According to PET-OMAD-S (machine-learned potential), a (001)-oriented triclinic NaSO4 surface (space group P-1) (5.8 Å film) has a surface energy per unit area of 0.21 J/m2.

At the r2SCAN+rVV10 level, tetragonal InGa2AlSb4 (space group P-4m2) shows a calculated widest band gap in the vicinity of the Fermi level of 0.504 eV and a calculated energy gap between occupied and unoccupied states of 0.504 eV.

According to PBEsol, a Co atom occupying a Pd lattice site (CoPd) (site 1 of 4) in trigonal Pd13Al9 (space group P-3m1) (1 in 26) has a substitution energy E_sub of 1.50 eV.

At the r2SCAN0 level, a Si atom occupying a C lattice site (SiC) in monoclinic LiCO2 (space group P21/c) (6.25% Si) shows a calculated widest band gap in the vicinity of the Fermi level of 6.220 eV and a calculated energy gap between occupied and unoccupied states of 6.220 eV.

At the PBEsol level, a neutral Al-site vacancy (VAl) in tetragonal ordered ZrIn0.5Al0.5 (space group P4/mmm) (32-atom cell, from the pure elements) shows a formation energy E_f of 2.86 eV.

According to OFR2, orthorhombic IrAlO4 (space group Cmmm) has a V/N of 9.9 A^3/atom.

According to PBEsol, the (100) surface of ScPt2Si2 (space group P4/nmm) (9.7 Å film) has a vacuum work function of 4.54 eV.

According to r2SCAN, a Li atom occupying a Mg lattice site (LiMg) (12-fold site) in monoclinic Mg8LaZn4 (space group C2/m) (1 in 16) (remark: doubtful) has an average DOS within approximately ±0.4 eV of the Fermi level of 0.337 states/eV per atom.

At the PET-OMat-S (machine-learned potential) level, the (100) surface of Ag2Zn3Ga2 (space group C2/m) (8.6 Å film) shows a surface energy per unit area of 0.70 J/m2.

According to r2SCAN+rVV10, monoclinic GeBiSbSe4 (space group Pm) has a ΔH_f of -0.28 eV per atom.

According to HSE06, neutral interstitial Li (Li_{i}) in tetragonal YIn6GaN8 (space group P-42m) (32-atom cell, from the pure elements) (remark: doubtful: it includes the strain energy of another functional's geometry) has a formation energy E_f of 0.16 eV.

At the r2SCAN level, rhombohedral CsCO3 (space group R-3c) (remark: doubtful: a missing or small moment may come from starting with too little spin, or none) shows a calculated widest band gap in the vicinity of the Fermi level of 5.389 eV and a calculated energy gap between occupied and unoccupied states of 0.000 eV.

According to HSE06, monoclinic ZnAl3 (space group C2/m) has an average DOS within approximately ±0.2 eV of the Fermi level of 0.325 states/eV per atom and a mean Fermi velocity ⟨v_F⟩ of 12.00 10⁵ m/s.

According to LDA, monoclinic In3Ga5Al2P6As4 (space group C2) has a calculated VBM–CBM gap of 0.81 eV.

According to r2SCAN+rVV10, an Ag atom occupying a Ru lattice site (AgRu) in cubic Ta3Ru (space group Fm-3m) (1 in 8) has an average DOS within approximately ±0.4 eV of the Fermi level of 0.629 states/eV per atom.

At the HSE12s level, rhombohedral Nb2CrMo3 (space group R-3m) shows a V/N of 16.0 A^3/atom.

According to PBEsol, a (11-20)-oriented film of Mg3Pd (about 12 Å thick, with Au for the outermost Mg) (remark: doubtful) has an average DOS within approximately ±0.2 eV of the Fermi level of 0.366 states/eV per atom.

According to r2SCAN, TaMnNi3Rh3 (space group Amm2) has a mean nearest-neighbour (NN) distance of nickel for a coordination number of 12 of 2.637 Å.

At the PBEsol level, monoclinic Li2AlPt3Pd6 (space group C2/m) shows a B_0 of 179 GPa.

At the LDA level, a (100)-oriented tetragonal V3Mo4 surface (space group I4/mmm) (4.6 Å film) shows an average DOS within approximately ±0.2 eV of the Fermi level of 1.200 states/eV per atom.

At the r2SCAN+SOC level, an Ag atom occupying an In lattice site (AgIn) in tetragonal Ca2Zn2In (space group P4/mbm) (1 in 6) shows an average DOS within approximately ±0.4 eV of the Fermi level of 0.556 states/eV per atom.

At the BEEF-vdW level, a (010)-oriented orthorhombic scandium(III) telluride surface (space group Immm) (8.7 Å film) shows an electron affinity χ of 4.54 eV.

According to PBEsol, trigonal ordered Hg0.5Zn0.5Te (space group P3m1) has a G_H of 17.16 GPa, a Young's modulus (Voigt–Reuss–Hill average) of 45.61 GPa, an elastic modulus C11 of 66.51 GPa, an elastic modulus C12 of 34.63 GPa, an elastic modulus C13 of 28.42 GPa and an elastic modulus C33 of 85.74 GPa.

According to optPBE-vdW, a Cr atom occupying a Si lattice site (CrSi) in ilmenite-type zinc metasilicate (1 in 8) has a calculated widest band gap in the vicinity of the Fermi level of 1.642 eV and a calculated energy gap between occupied and unoccupied states of 0.000 eV.